DFT results

C5ScTa3Zr (I4mm) by r²SCAN => calculated E_gap 0.00 eV
MoN4Si2 (R3m) by HSE06 => calculated E_gap 2.26 eV [experiment: MoN4Si2 (P-6m2): band gap = 1.94 eV (film, 2D layer grown by CVD)]
O7OsSb2 (Cc) by r²SCAN+rVV10 => ρ 7.82 g/cm³, E_hull (compound itself excluded from the hull) 30 meV per atom, E_coh per atom 4.77 eV atom⁻¹, total density of states (TDOS) at EF 0.08 per eV per atom
Rb2W2O3(O2)4·3H2O (P-1) by r²SCAN => mean atomic volume 12.3 Å³ per atom
Cd4AsPI2 (I-42m) by HSE06 => calculated E_gap 1.57 eV
C2HfN5Sc (C2) by r²SCAN+rVV10 => mean atomic volume 12.1 Å³ per atom
BeCuO2 (P42/mmc) by r²SCAN+U+rVV10 => maximum magnetic moment on an individual atom 0.65 μ_B, magnetic polarization J 0.00 T, min(E_non-FM) − EFM -11 meV per magnetic atom
Be2ClP (I-42d) by HSE06 => calculated Eg^dir 3.59 eV
Sc2SiAs (Cmcm), no spin by r²SCAN => calculated E_gap 0.00 eV
Ca2NaNb4S14 (P-1), no spin by r²SCAN => mean atomic volume 22.6 Å³ per atom
Cs3LiAg2Bi2 (C2/m), (001) surface by r²SCAN => ionisation energy 2.56 eV
Fe4Co3Ni (P2/m) by r²SCAN => mean atomic volume 11.4 Å³ per atom
FeIrMn3Pd3 (P4mm) by r²SCAN => modulus of elasticity in shear 75 GPa, tensile modulus 194 GPa
Na2FeRh3O7 (P63/mmc) by r²SCAN+U, by a search for non-collinear orders => total magnetic moment allowing for noncollinear order 0.00 μB per formula unit
GeNaNbO6Sr (R3) by AFQMC on the volume (with the RPA's size correction) => AFQMC atomic volume 11.44 Å³ per atom, auxiliary-field quantum Monte Carlo correction to the volume -0.2 %, bulk modulus K calculated with AFQMC 197 GPa
Fe2GeO5 (Pnnm), transition: Néel by HSE06 fit to orders => Curie-Weiss temperature from HSE06 energy mapping -1013 K
CsCuHfS3 (Cmcm) by r²SCAN => energy to release solid elemental sulfur 1.63 eV per S atom, mass fraction released as S in the first step 4.5 %
O5PtY2 (Cc) by r²SCAN => formation energy per atom -2.56 eV atom⁻¹
CoF7MnY (Imma) by r²SCAN+U => formation energy per atom -3.29 eV atom⁻¹
MgGaTi6N8 (P4mm), no spin by r²SCAN => mean atomic volume 9.5 Å³ per atom
FeCo3N (Pm-3m) by r²SCAN => modulus of elasticity in shear 113 GPa, tensile modulus 293 GPa
Li23PdTe12 (Pmm2), double counting: fixed, bands: r2scan, kelvin: 600 by r²SCAN+DMFT at 600 K with a fixed double counting, paramagnetic => DMFT bandgap Eg in the PM phase 0.0 eV, m*/m_band (DMFT) 1.20, γ per formula unit (DMFT) 12.9 mJ/(mol K²), largest long-lived local moment of the paramagnet along a single axis from dynamical mean-field theory 0.20 μ_B, largest instantaneous local magnetic moment along one axis from DMFT 0.72 μ_B
CHf2O2 (P-3m1) by r²SCAN+rVV10 => total magnetic moment per atom 0.00 μ_B/atom
Ge3Ta2Zr (Pbam) by r²SCAN => mean atomic volume 17.8 Å³ per atom
MgIn2SiN4 (P21) by r²SCAN => mean atomic volume 13.0 Å³ per atom
N4Nb3V (P63/mmc) by r²SCAN => ρ 7.70 g/cm³, E_hull (compound itself excluded from the hull) 34 meV per atom, E_coh per atom 6.70 eV atom⁻¹, total density of states (TDOS) at EF 0.26 per eV per atom
BaRh2S6Si (P1) by r²SCAN => formation energy per atom -1.04 eV atom⁻¹
NaSe3Ti2 (P63/mmc) by r²SCAN => bulk modulus B0 54 GPa
MnS6WZn2 (Pc) by r²SCAN+rVV10 => mean atomic volume 19.8 Å³ per atom
Cu3O4 (Fm-3m) by SCAN => mean atomic volume 12.4 Å³ per atom
SrNbVO6 (P21/c) by r²SCAN => ρ 4.31 g/cm³, E_hull (compound itself excluded from the hull) 17 meV per atom, E_coh per atom 6.29 eV atom⁻¹
ordered InSb0.5As0.5 (P3m1), (11-20) face by r²SCAN+rVV10 => ionisation energy 4.83 eV